First-principles data

Compound & Space group & Functional & Heat of formation [eV/atom] & measured \\
\hline
Y$_6$SnGeC$_2$ & Fm$\bar{3}$m & GGA-PBEsol & -0.67 & - \\
TaGe2 & I4/mcm & GGA-PBEsol & -0.06 & - \\
pyrite titanium dioxide & - & OFR2 & -2.99 & TiO2 (rutile, P42/mnm): formation enthalpy -944 kJ/mol (298 K) \\
NaInH4 & Cmcm & GGA-PBEsol & 0.02 & - \\